{"formula": "4H-SiC(000-1) with a Sm overlayer", "xc": "r2SCAN with HSE06 band edges", "remark": "this method failed its lab check; 4f levels left out", "barrier height ΦBn [eV]": 1.88, "barrier height ΦBp [eV]": 1.25}
{"formula": "Au(001) on PbF2(111) (fluorite structure)", "xc": "r2SCAN+rVV10 with HSE06 band edges", "barrier height ΦBn [eV]": 2.84}
{"formula": "amorphous Sc2Sn2O7 on 4H-SiC", "xc": "r2SCAN with hybrid band edges", "remark": "a learned potential made the glass; this method failed a lab check: barrier for electrons", "electron tunneling barrier [eV]": -1.061}
{"formula": "AlN(10-10) with a Tm overlayer", "xc": "r2SCAN with HSE06 band edges", "remark": "this method failed its lab check; 4f levels left out", "barrier height ΦBn [eV]": 1.91, "barrier height ΦBp [eV]": 3.70}
{"formula": "AlGaAs2(001) with a TiSi overlayer", "xc": "r2SCAN with HSE06 band edges", "remark": "this method failed a lab check: a barrier's change between two contacts on one III–V crystal; this method failed a lab check: a barrier's change between two nitrides or other such compounds on Si or Ge", "barrier height ΦBn [eV]": 0.70, "barrier height ΦBp [eV]": 1.04}
{"formula": "1L α-In2Se3 (octahedral In down) supported on Ir(111)", "xc": "r2SCAN+rVV10 with HSE06 band edges", "remark": "the sheet didn't stay whole; this method failed a lab check: a barrier's change between two contacts, against spectra", "barrier height ΦBn [eV]": -0.279, "barrier height ΦBp [eV]": 1.817}
{"formula": "amorphous Nb0.9Al0.1O2.4/4H-SiC gate stack", "xc": "r2SCAN with hybrid band edges", "remark": "a learned potential made the glass; this method failed a lab check: barrier for electrons", "electron tunneling barrier [eV]": -0.183}
{"formula": "Hf on CdS(10-10)", "xc": "r2SCAN with HSE06 band edges", "remark": "this method failed a lab check: a barrier's change between two contacts on one III–V crystal; this method failed a lab check: a barrier's change between two nitrides or other such compounds on Si or Ge", "barrier height ΦBn [eV]": 0.02, "barrier height ΦBp [eV]": 2.14}
{"formula": "Fm-3m TaC(100) on P-3m1 HfSe2(0001)", "xc": "r2SCAN+rVV10 with HSE06 band edges", "remark": "this method failed a lab check: a barrier's change between two metals on one substrate", "barrier height ΦBn [eV]": 0.17, "barrier height ΦBp [eV]": 0.83}
{"formula": "TaSi2 on SiGe(001)", "xc": "r2SCAN with HSE06 band edges", "barrier height ΦBn [eV]": 0.72, "barrier height ΦBp [eV]": 0.31}
{"formula": "C2/m Ni3Sn4(20-1)/I4_1/amd HfSiO4(100)", "xc": "r2SCAN+rVV10 with HSE06 band edges", "remark": "this method failed a lab check: a barrier's change between two metals on one substrate", "barrier height ΦBn [eV]": 2.54, "barrier height ΦBp [eV]": 4.75}
{"formula": "Pb(111) deposited on BaO-ended BaTiO3(001) (cubic perovskite structure)", "xc": "r2SCAN+rVV10 with HSE06 band edges", "barrier height ΦBn [eV]": 2.04}
{"formula": "hydrogen in an interstitial site at the 4H-SiC(000-1)/TiC(111) interface", "case": "sheet concentration of 3.05×10¹⁴ atoms/cm²", "xc": "hybrid DFT (HSE06)", "remark": "the cell has a built-in field; a lone dopant may differ; an idealized interface; the same calculation in r2SCAN failed its lab check on Si and Ge", "n-type Schottky barrier height [eV]": 0.51, "Schottky barrier height for holes [eV]": 2.63}
{"formula": "YSn3 on GaAs(001)", "xc": "r2SCAN with HSE06 band edges", "remark": "this method failed its lab check", "barrier height ΦBn [eV]": 0.44, "barrier height ΦBp [eV]": 0.79}
{"formula": "P-3m1 PtTe2(0001)/P-42_1m BaSe3(101)", "xc": "r2SCAN+rVV10 with HSE06 band edges", "remark": "this method failed a lab check: a barrier's change between two metals on one substrate", "barrier height ΦBn [eV]": 0.86, "barrier height ΦBp [eV]": 1.00}
{"formula": "Zr on InGaP2(110)", "xc": "r2SCAN with HSE06 band edges", "remark": "this method failed a lab check: a barrier's change between two contacts on one III–V crystal; this method failed a lab check: a barrier's change between two nitrides or other such compounds on Si or Ge", "barrier height ΦBn [eV]": 0.86, "barrier height ΦBp [eV]": 0.87}
{"formula": "Cr on Si(001)", "xc": "r2SCAN with HSE06 band edges", "barrier height ΦBn [eV]": 0.49, "barrier height ΦBp [eV]": 0.63, "observed": "Cr on Si: Schottky barrier for electrons = 0.61 eV (300 K), Schottky barrier for holes = 0.5 eV (p-type Si)"}
{"formula": "4H-SiC(000-1) with a NbH2 overlayer", "xc": "r2SCAN with HSE06 band edges", "remark": "this method failed its lab check", "barrier height ΦBn [eV]": 1.32, "barrier height ΦBp [eV]": 1.81}
{"formula": "P-3m1 Ta2C(0001) on I-42d ZnSnP2(101)", "xc": "r2SCAN+rVV10 with HSE06 band edges", "remark": "this method failed a lab check: a barrier's change between two metals on one substrate", "barrier height ΦBn [eV]": 1.08, "barrier height ΦBp [eV]": 0.64}
{"formula": "Im-3m Mo(110) on P4/nmm LaCuOS(001)", "xc": "r2SCAN+rVV10 with HSE06 band edges", "remark": "this method failed a lab check: a barrier's change between two metals on one substrate", "barrier height ΦBn [eV]": 1.07, "barrier height ΦBp [eV]": 1.78}
{"formula": "Ni(001) deposited on WO3(−101) (monoclinic tungsten trioxide structure)", "xc": "r2SCAN+rVV10 with HSE06 band edges", "barrier height ΦBn [eV]": 0.06}
{"formula": "P4/nmm HfSiS(001) on P-31m PbSb2O6(10-12)", "xc": "r2SCAN+rVV10 with HSE06 band edges", "remark": "this method failed a lab check: a barrier's change between two metals on one substrate", "barrier height ΦBn [eV]": 0.52, "barrier height ΦBp [eV]": 2.69}
{"formula": "InGaP2(001) with a Ta2AlC overlayer", "xc": "r2SCAN with HSE06 band edges", "remark": "this method failed its lab check", "barrier height ΦBn [eV]": 0.56, "barrier height ΦBp [eV]": 1.17}
{"formula": "Si(100) with a Ta2Si overlayer, with Ir segregated at the interface", "xc": "r2SCAN with HSE06 band edges", "remark": "this method failed its lab check", "barrier height ΦBn [eV]": 0.60, "barrier height ΦBp [eV]": 0.51}